Calculated properties

LC-ωPBE-D3(BJ)/SMD//B3LYP-D4 predicts that the aqueous cleavage of the Hf-N bond of HfF3-NHHf(OH)3 (a cluster model of the oxidised surface of a nitride of Hf) by F⁻ (3 further explicit waters, etchant at 1 mol/L, a path on which the metal first binds the new group) (remark: this method missed its lab check; the metal has fewer neighbors than in many solids, so may react far more easily than its film; the metal may hold too few waters; ωB97M-V's barriers on metals are below measured ones; forms with a further bridge, which can be much lower, were left out) has a Gibbs free energy of activation ΔG‡ at 25 °C for the greatest climb from the reactants or any previously reached minimum of 102.2 kJ/mol and a log10 of the reaction rate per bond in 1/s from the Eyring equation at 25 °C with 1 M etchant of -5.1. LC-ωPBE-D3(BJ)/SMD//B3LYP-D4 predicts that the combined attack of HF and H$_3$O⁺ on an In(OH)$_2$(H$_2$O)-OIn(OH)$_2$(H$_2$O) cluster representing In$_2$O$_3$ with In–O bond rupture in aqueous medium (via initial addition of the incoming ligand to the metal, 1 M etchant as a preformed complex, 3 added explicit waters) (remark: this method missed its lab check; a structure keeps a stray imaginary mode; the metal has fewer neighbors than in many solids, so may react far more easily than its film; the metal may hold too few waters; ωB97M-V's barriers on metals are below measured ones; forms with a further bridge, which can be much lower, were left out) has a Gibbs free energy of activation ΔG‡ at 25 °C for the greatest climb from the reactants or any previously reached minimum of 43.6 kJ/mol and a log10 of the Eyring rate constant per bond (s⁻¹) at 25 °C and 1 M preassociated etchant of 5.2. r²SCAN-D4/SMD//B3LYP-D4 predicts that In–N bond scission in InF$_2$(H$_2$O)-NHIn(OH)$_2$(H$_2$O), a molecular model of InN, via acidic hydrolysis with H$_3$O⁺ in water (hydrolytic pathway, 1 M etchant, 3 added explicit waters) (remark: this method missed its lab check; the metal has fewer neighbors than in many solids, so may react far more easily than its film; the metal may hold too few waters; ωB97M-V's barriers on metals are below measured ones; forms with a further bridge, which can be much lower, were left out) has a Gibbs free energy of activation ΔG‡ at 25 °C for the greatest climb from the reactants or any previously reached minimum of 72.3 kJ/mol and a log10 of the reaction rate per bond in 1/s from the Eyring equation at 25 °C with 1 M etchant of 0.1. r²SCAN-D4/SMD//B3LYP-D4 gives the aqueous-phase reaction of H2O with GeH$_2$(GeH$_3$)-GeH$_3$ (Ge cluster model) that breaks the Ge-Ge bond (6 additional explicit water molecules, pure water, direct pathway without an adduct, not the lowest path found) (remark: this method missed its lab check; ωB97M-V's barriers for Ge and SiGe are far above those from measured etch rates) a Gibbs free energy of activation ΔG‡ at 25 °C for the greatest climb from the reactants or any previously reached minimum of 165.8 kJ/mol. LC-ωPBE-D3(BJ)/SMD//B3LYP-D4 predicts that Si–O bond hydrolysis of Si(SiH$_3$)$_3$–OH (Si cluster model) in water (3 further explicit waters, in pure water, a second alternative to the lowest path found, associative path) (remark: this method missed its lab check) has a Gibbs free energy of activation ΔG‡ at 25 °C for the greatest climb from the reactants or any previously reached minimum of 108.1 kJ/mol. r²SCAN-D4/SMD//B3LYP-D4 gives the Si–Si bond-breaking reaction between water and Si(OH)$_3$-Si(GeH$_3$)$_3$ (a cluster representing SiGe) under aqueous conditions (direct pathway with no adduct intermediate, in pure water, 3 extra water molecules treated explicitly) (remark: this method missed its lab check) a Gibbs free energy of activation ΔG‡ at 25 °C for the greatest climb from the reactants or any previously reached minimum of 73.9 kJ/mol and a log10 of the pseudo-first-order Eyring rate constant per bond in s⁻¹ at 25 °C in pure water of -0.1. ωB97M-V/C-PCM//B3LYP-D4 gives the aqueous Si-N bond-breaking etch reaction between two HF molecules and the Si(NHSiH$_3$)F$_2$-NHSiH$_3$ cluster model of SiN_x (associative mechanism, 3 additional explicit waters, preformed etchant complex at 1 mol/L) (remark: this method missed its lab check; ωB97M-V's Si-N barriers are far below those from measured etch rates) a Gibbs free energy of activation ΔG‡ at 25 °C for the greatest climb from the reactants or any previously reached minimum of 57.4 kJ/mol and a log10 of the Eyring rate constant per bond (s⁻¹) at 25 °C and 1 M preassociated etchant of 2.7. ωB97M-V/SMD//B3LYP-D4 predicts that the aqueous cleavage of the Si-Si bond of SiF-Si at a corner of a ten-atom cage cut from silicon and capped with H, as on a (111) face (a cluster model of silicon) by HF with H3O⁺ (associative mechanism, 3 additional explicit waters, preformed etchant complex at 1 mol/L) (remark: this method missed its lab check) has a Gibbs free energy of activation ΔG‡ at 25 °C for the greatest climb from the reactants or any previously reached minimum of 120.7 kJ/mol and a log10 of the Eyring rate constant per bond (s⁻¹) at 25 °C and 1 M preassociated etchant of -8.4. ωB97M-V/SMD//B3LYP-D4 predicts that H$_3$PO$_4$-mediated Si–O bond scission in aqueous SiF$_3$-OZr(OH)$_3$ (a molecular model of zirconium silicate) (extra explicit waters: 3, etchant: 1 M, mechanism: associative) (remark: this method missed its lab check; rough, as its top isn't a saddle; the metal has fewer neighbors than in many solids, so may react far more easily than its film; the metal may hold too few waters; forms with a further bridge, which can be much lower, were left out) has a Gibbs free energy of activation ΔG‡ at 25 °C for the greatest climb from the reactants or any previously reached minimum of 55.8 kJ/mol and a log10 of the reaction rate per bond in 1/s from the Eyring equation at 25 °C with 1 M etchant of 3.0. PBE0-D3(BJ)/SMD//B3LYP-D4 predicts that the aqueous cleavage of the Si-C bond of SiF$_3$-CH$_2$NH$_2$ (a cluster model of a low-k film, as made or after a plasma) by water (3 additional explicit water molecules, pure water, associative mechanism) (remark: this method missed its lab check) has a Gibbs free energy of activation ΔG‡ at 25 °C for the greatest climb from the reactants or any previously reached minimum of 135.2 kJ/mol and a log10 of the pseudo-first-order Eyring rate constant per bond in s⁻¹ at 25 °C in pure water of -10.9. LC-ωPBE-D3(BJ)/SMD//B3LYP-D4 gives the breaking of the Ge-Si bond in a cluster model of SiGe, GeH$_2$(OH)-SiH$_3$, on reaction with NH$_2$O⁻ in the aqueous phase (3 extra explicit H2O, [etchant] = 1 M, direct, adduct-free alternative to the lowest pathway found) (remark: this method missed its lab check; rough, as a constrained structure stands in for a saddle; ωB97M-V's barriers for Ge and SiGe are far above those from measured etch rates) a Gibbs free energy of activation ΔG‡ at 25 °C for the greatest climb from the reactants or any previously reached minimum of 106.9 kJ/mol. r²SCAN-D4/SMD//B3LYP-D4 gives the aqueous oxidation of the Ge-Ge bond of GeH(GeH3)2-GeH3 (a cluster model of germanium) by H2O2 with HCl (3 further explicit waters, etchant at 1 mol/L, its parts already together, one-step oxidation) (remark: this method missed its lab check; ωB97M-V's barriers for Ge and SiGe are far above those from measured etch rates) a Gibbs free energy of activation ΔG‡ at 25 °C for the greatest climb from the reactants or any previously reached minimum of 95.7 kJ/mol and a log10 of the Eyring rate constant per bond (s⁻¹) at 25 °C and 1 M preassociated etchant of -4.0. LC-ωPBE-D3(BJ)/SMD//B3LYP-D4 gives the combined attack of H$_3$PO$_4$ and H$_3$O⁺ on a SiF$_3$-OSi(OH)$_3$ cluster representing SiO$_2$ with Si–O bond rupture in aqueous medium (+3 explicit H2O, [etchant] = 1 mol/L, preassociated, alternative path 2 (not the lowest), associative) (remark: this method missed its lab check) a Gibbs free energy of activation ΔG‡ at 25 °C for the greatest climb from the reactants or any previously reached minimum of 67.8 kJ/mol. ωB97M-V/C-PCM//B3LYP-D4 predicts that the aqueous cleavage of the Ge-H bond of GeH2(GeH3)-H (a cluster model of germanium) by water (helped by H3PO4) (3 further explicit waters, etchant at 1 mol/L, direct path with no adduct) (remark: this method missed its lab check; ωB97M-V's barriers for Ge and SiGe are far above those from measured etch rates) has a Gibbs free energy of activation ΔG‡ at 25 °C for the greatest climb from the reactants or any previously reached minimum of 170.5 kJ/mol and a log10 of the reaction rate per bond in 1/s from the Eyring equation at 25 °C with 1 M etchant of -17.1. ωB97M-V/C-PCM//B3LYP-D4 predicts that the aqueous cleavage of the Si-O bond of SiF3-OHf(OH)3 (a cluster model of a silicate of Hf) by water (helped by H3PO4) (3 further explicit waters, etchant at 1 mol/L, associative path) (remark: this method missed its lab check; the metal has fewer neighbors than in many solids, so may react far more easily than its film; the metal may hold too few waters; forms with a further bridge, which can be much lower, were left out) has a maximum Gibbs energy rise from the reactants or any on- or off-path minimum to a later transition state at 25 °C of 59.8 kJ/mol and a log10 of the reaction rate per bond in 1/s from the Eyring equation at 25 °C with 1 M etchant of 2.3. PBE0-D3(BJ)/SMD//B3LYP-D4 gives the aqueous oxidation of the Si-Si bond of SiF3-SiH2F (a cluster model of silicon) by H2O2 (3 further explicit waters, etchant at 1 mol/L, an alternative to the lowest path found, multistep oxidation) (remark: this method missed its lab check) a Gibbs free energy of activation ΔG‡ at 25 °C for the greatest climb from the reactants or any previously reached minimum of 28.4 kJ/mol.